| Compound | System | Method | Remark | Mixing energy relative to isostructural SnGeSe4 and SnGeTe4 sheets [meV per atom] |
|---|---|---|---|---|
| GeSe2SnTe2 | two-dimensional (2D) nanosheet | WC | doubtful: it includes the strain energy of another functional's geometry | 32.23 |